Mn3FePd6 [Cm]; r2SCAN meta-GGA; bulk modulus K: 152 GPa